Computed values

## Nb₂NiOsSn₂ in I4̄2d
HSE06 results
calculated band gap: 0.59 eV

## CaLaCuFeO₆ in Pc
r2SCAN+U results
resistivity times mean free path along worst axis: 33.1 ×10⁻¹⁶ Ω m²
spin polarisation of current: 100 %

## RbKZnPb in Amm2
r2SCAN results
mean Bader charge (Rb): 0.69 e
mean Bader charge (K): 0.73 e
mean Bader charge (Zn): -0.23 e
mean Bader charge (Pb): -1.19 e

## Y2FeIr4Ge3 in P-4m2
r2SCAN results
calculated band gap with spin-orbit coupling: 0.00 eV